| crystal | symmetry | case | theory | remark | isotropic HFCC of ²⁹Si [MHz] | axial spin-dipolar term b of the ²⁹Si A-tensor (A∥ = a_iso + 2b) [MHz] |
|---|---|---|---|---|---|---|
| sinoite (disilicon dinitride oxide) | - | substitutional C on the N site paired with substitutional C on the N site, charge -1, spin 1/2, about C1 symmetry, nucleus: Si with 1 O at 1.64 Å, 2 N at 1.72 to 1.73 Å and 1 C at 1.79 Å, 1.79 Å from the atom with the most spin | HSE06 | the isotropic part lacks core polarization | 32.3 | -1.46 |
| α-quartz silica | - | substitutional S on the O site paired with interstitial O, charge +1, spin 1/2, about C1 symmetry, nucleus: Si with 3 O at 1.57 to 1.59 Å and 1 S at 2.17 Å, 2.17 Å from the atom with the most spin | r²SCAN on HSE06 geometries | the isotropic part lacks core polarization | 21.4 | 0.67 |
| diamond cubic silicon | - | substitutional Au dopant paired with a Mn interstitial, charge -1, spin 5/2, about C3v symmetry, nucleus: Si with 4 Si at 2.32 to 2.36 Å, 4.82 Å from the atom with the most spin, mean of 3 alike | HSE06 | sensitive to the k-mesh; the isotropic part lacks core polarization | -9.51 | -0.97 |
| 4H-silicon carbide | - | substitutional F on the C site paired with substitutional vanadium on the Si site, 4H polytype, charge 0, spin 1, on the hexagonal site of Si and the quasi-cubic site of C, about Cs symmetry, nucleus: Si with 4 C at 1.85 to 1.91 Å, 3.09 Å from the atom with the most spin, mean of 2 alike | r²SCAN on HSE06 geometries | the isotropic part lacks core polarization | -20.0 | -0.99 |
| hafnon (hafnium silicate) | - | substitutional F on the O site paired with a Si-on-Hf antisite defect, charge 0, spin 1/2, about C1 symmetry, nucleus: Si with 3 O at 1.70 to 1.75 Å, part of the defect and with the most spin | r²SCAN on HSE06 geometries | the isotropic part lacks core polarization | -2347 | -54.4 |
| zinc-blende SiGe | - | substitutional Ag on the Si site, an ordered alloy, charge +1, spin 1, about Cs symmetry, nucleus: Si with 4 Ge at 2.40 Å, 10.05 Å from the atom with the most spin, mean of 2 alike | DD-PBE0 on HSE06 geometries | the isotropic part lacks core polarization | -3.34 | -1.19 |
| zircon-type ZrSiO4 | - | substitutional F on the O site paired with an O-site vacancy, charge 0, spin 1/2, about Cs symmetry, nucleus: Si with 2 O at 1.68 Å, with the most spin | HSE06 | this charge is never the stable one; the isotropic part lacks core polarization | 12.3 | -48.7 |
| cubic yttrium oxide | - | substitutional Si on the Y site paired with an O-site vacancy, charge 0, spin 1/2, on the Y site with 6 O at a mean 2.28 Å, about C1 symmetry, nucleus: Si with 2 O at 1.68 to 1.69 Å, part of the defect and with the most spin | r²SCAN on HSE06 geometries | this charge is never the stable one; the isotropic part lacks core polarization | -14.9 | -47.4 |
| beta-silicon nitride | - | substitutional C on the Si site paired with substitutional Ge on the Si site, charge -1, spin 1/2, about C1 symmetry, nucleus: Si with 4 N at 1.73 to 1.75 Å, 2.71 Å from the atom with the most spin | HSE06 | the isotropic part lacks core polarization | -21.6 | -2.23 |
| HZO | Pc | substitutional Si on the Hf site paired with an O-site vacancy, polar orthorhombic phase, Hf and Zr in alternate (001) planes, charge +1, spin 1/2, on the O site with 2 Hf and 2 Zr at a mean 2.19 Å, about C1 symmetry, nucleus: Si with 5 O at 1.72 to 1.87 Å, part of the defect, 3.79 Å from the atom with the most spin | PBEsol on HSE06 geometries | this charge is never the stable one; the isotropic part lacks core polarization | -6.86 | -0.37 |
| baddeleyite-type hafnium oxide | - | substitutional Si on the Hf site paired with a Li interstitial, charge 0, spin 1/2, about C1 symmetry, nucleus: Si with 3 O at 1.64 to 1.67 Å and 1 Li at 2.36 Å, part of the defect and with the most spin | r²SCAN on HSE06 geometries | this charge is never the stable one; the isotropic part lacks core polarization | -1319 | -61.9 |
| A-lanthanum oxide | - | substitutional N on the O site paired with substitutional Si on the La site, charge -1, spin 1/2, on the O site with 4 La at a mean 2.39 Å, about C1 symmetry, nucleus: Si with 3 O at 1.67 to 1.71 Å, 1 N at 1.70 Å and 1 La at 3.16 Å, part of the defect, 3.92 Å from the atom with the most spin | r²SCAN on HSE06 geometries | this charge is never the stable one; the cell is far too small for this state; the isotropic part lacks core polarization | -13.9 | -0.43 |
| monoclinic ZrO2 | P21/c | Ge on Zr's site next to Si on Zr's site, charge +1, spin 1/2, about C1 symmetry, nucleus: Si with 4 O at 1.64 to 1.68 Å, part of the defect, 2.84 Å from the atom with the most spin | PBEsol on HSE06 geometries | the isotropic part lacks core polarization | 16.5 | 0.75 |